Computed values

AlBP2 in Pmn21
functional: PBE
remark: doubtful: it includes the strain energy of another functional's geometry
energy relative to the P3m1 order: -71.66 meV/atom

MoSSe in P-6m2, ordering with P-6m2 symmetry, 5% of pairs unlike
functional: PBE+D3(BJ)
energy relative to the P3m1 order: 0.271 meV/atom

Sn2SSe3 in P-3m1, ordering with P-3m1 symmetry, 25% of pairs unlike
functional: PBEsol+D3(BJ)
remark: doubtful: it relaxed to a cell whose proportions differ from the given one's by over 8%
energy relative to the P3m1 order: 0.030 meV/atom

TiTaNbC3 in P-3m1, ordering with P-3m1 symmetry, 33% of pairs unlike
functional: LDA
remark: doubtful: it includes the strain energy of another functional's geometry
energy relative to the P3m1 order: 0.009 meV/atom

Al4Te2SeS in P31m
functional: LDA
remark: doubtful: it includes the strain energy of another functional's geometry
energy relative to the P3m1 order: -3.546 meV/atom

W2SSe3 in P-3m1, P-3m1 order with 5% unlike pairs
functional: GFN1-xTB (tight binding)
energy relative to the P3m1 order: 4.508 meV/atom

CsRbZrF6 in P-3m1, P-3m1 order with 100% unlike pairs
functional: PBE
energy relative to the P3m1 order: 0.151 meV/atom

Ge2InSbTe5 in P-3m1, ordering with P-3m1 symmetry, 33% of pairs unlike
functional: r²SCAN+rVV10
remark: doubtful: it includes the strain energy of another functional's geometry
energy relative to the P3m1 order: 0.852 meV/atom

WSSe in P-3m1
functional: LDA
remark: doubtful: it includes the strain energy of another functional's geometry
energy relative to the P3m1 order: 2.283 meV/atom

PtSSe in Cm, Cm ordered phase
functional: PET-OMat-S (machine-learned potential)
remark: doubtful: it includes the strain energy of another functional's geometry
energy relative to the P3m1 order: -6.399 meV/atom

W2S3Se in P-3m1, ordering with P-3m1 symmetry, 20% of pairs unlike
functional: PET-MAD-S 1.6 (machine-learned potential)
remark: doubtful: it includes the strain energy of another functional's geometry
energy relative to the P3m1 order: -0.678 meV/atom

MgZnO2 in Pmn21
functional: PBE
energy relative to the P3m1 order: -0.273 meV/atom

TaVN2 in P-6m2, ordering with P-6m2 symmetry, 33% of pairs unlike
functional: SCAN
remark: doubtful: it includes the strain energy of another functional's geometry
energy relative to the P3m1 order: 20.90 meV/atom

TiW3Al2C2 in P-3m1, ordering with P-3m1 symmetry, 0% of pairs unlike
functional: AM05
remark: doubtful: it includes the strain energy of another functional's geometry
energy relative to the P3m1 order: 51.91 meV/atom

HfTiTaN3 in P-3m1, ordering with P-3m1 symmetry, 33% of pairs unlike
functional: optB88-vdW
remark: doubtful: it includes the strain energy of another functional's geometry
energy relative to the P3m1 order: 0.559 meV/atom

FeCoO2 in P-3m1
functional: PET-OMat-S (machine-learned potential)
energy relative to the P3m1 order: -0.369 meV/atom